DFT results

[DFT-LDA] CuOSeY (No. 129), at a pressure of 10 GPa: lowest optical phonon at the zone centre (negative if imaginary) = 95.46 cm⁻¹, mean electronic relative permittivity = 8.326, long-wavelength refractive index (mean over directions) = 2.886, birefringence (extraordinary less ordinary index) = -0.203
[vdW-DF-cx] Nb3V (No. 225): density of states within about 0.2 eV of the Fermi level = 1.550 states/eV per atom, mean Fermi velocity = 4.491 10⁵ m/s